Calculated properties

HSE06 predicts that the (0 1 0) face of manganese boride MnB4 in Pnnm, orthorhombic (10.7 Å thick film) (remark: doubtful) has a magnetic moment of 0.24 μB/atom.